DFT results

Formula	System	Method	Result
gaseous TeMe(NHMe)	name: methyl(methylamido)tellurium	ωB97M-V//ωB97X-D3(BJ)	Te 5p character of the orbital vacated on vertical ionization 94 %; RMS radius of the orbital vacated by vertical ionization 1.6 angstrom
gaseous Te(SiH3)2	name: bis(silyl)tellurium	ωB97M-V//ωB97X-D3(BJ)	Te 5p character of the orbital vacated on vertical ionization 90 %; H 1s character of the orbital vacated on vertical ionization 9 %; RMS radius of the orbital vacated by vertical ionization 1.8 angstrom